At the r²SCAN level, Li₂CeAs₂ (space group P3̄m1, No. 164) shows a nearest neighbours (Li–As) of 2.66 Å and a nearest neighbours (Ce–As) of 2.93 Å.
According to r2SCAN+rVV10, CuAu₂SnTe₄ (space group I4̄2m, No. 121) has a bulk modulus of 59 GPa.